Li$_7$Mg$_5$Ni$_4$Ag$_2$ (Cm) by DFT-HSE06 (remark: doubtful: it includes the strain energy of another functional's geometry) => heat of formation -0.01 eV atom⁻¹
CuAu$_3$In$_5$Sn$_3$ (Cm) by DFT-PBEsol => heat of formation -0.18 eV atom⁻¹
Sr$_2$AuCu (P2$_1$/m) by OFR2 (remark: doubtful: it includes the strain energy of another functional's geometry) => heat of formation -0.41 eV atom⁻¹
Pd$_5$Au (C2/m) by PET-OMat-S (machine-learned potential) => heat of formation -0.03 eV atom⁻¹
HgSb$_2$SeSCl$_2$ (Cm) by PET-OMat-S (machine-learned potential) (remark: doubtful: it relaxed to a cell whose proportions differ from the given one's by over 8%) => heat of formation -0.53 eV atom⁻¹
Mo6SbAs (Pm-3) by SG4 => heat of formation 0.00 eV atom⁻¹
AlB$_2$N$_3$ (P6$_3$/mcm) by DFT (LDA) (remark: doubtful: it includes the strain energy of another functional's geometry) => heat of formation -1.27 eV atom⁻¹
ordered Hf$_{0.5}$Ti$_{0.5}$Te$_{0.75}$S$_{0.75}$Se$_{0.5}$ (P1) by rev-vdW-DF2 => heat of formation -1.18 eV atom⁻¹
TiNbNi (Ima2) by r²SCAN+rVV10 => heat of formation -0.24 eV atom⁻¹
Sr3In2As4 (C2/m) by DFT-r2SCAN => heat of formation -1.02 eV atom⁻¹
SrCaSb (I4/mmm) by MACE-MPA-0 (machine-learned potential) => heat of formation -0.92 eV atom⁻¹
Ga5As4Sb (I-4m2) by DFT-r2SCAN => heat of formation -0.39 eV atom⁻¹
CeNiB$_4$ (I4/mmm) by DFT-r2SCAN => heat of formation -0.61 eV atom⁻¹
NiCu$_5$ (C2/m) by DFT (LDA) (remark: doubtful: it includes the strain energy of another functional's geometry) => heat of formation 0.03 eV atom⁻¹
Sr3MgIn (Cmcm) by optPBE-vdW (remark: doubtful: it includes the strain energy of another functional's geometry) => heat of formation -0.24 eV atom⁻¹
Pd$_3$AuCu (C2/c) by DFT (LDA) (remark: doubtful: it includes the strain energy of another functional's geometry) => heat of formation -0.04 eV atom⁻¹
Ca$_2$MgO$_3$ (P$\bar{3}$m1) by r²SCAN+D3(BJ) => heat of formation -3.13 eV atom⁻¹
Fe$_3$PdNi$_6$ (P2$_1$/m) by DFT-HSE06 (remark: doubtful: it includes the strain energy of another functional's geometry) => heat of formation -0.14 eV atom⁻¹
GeSc$_2$Te$_4$ (I$\bar{4}$m2) by DFT-PBEsol => heat of formation -0.82 eV atom⁻¹
NiSbO$_2$ (C222$_1$) by DFT-PBEsol => heat of formation -0.83 eV atom⁻¹
Ga2Al3P3Sb2 (Imm2) by r²SCAN+SOC (remark: doubtful: it includes the strain energy of another functional's geometry) => heat of formation -0.42 eV atom⁻¹
TaMoN (P4/nmm) by r²SCAN+SOC (remark: doubtful: it includes the strain energy of another functional's geometry) => heat of formation -0.88 eV atom⁻¹
TaNbPd (P4/nmm) by r²SCAN+SOC => heat of formation -0.27 eV atom⁻¹
dichromium carbide (Fddd) by DFT-r2SCAN => heat of formation 0.25 eV atom⁻¹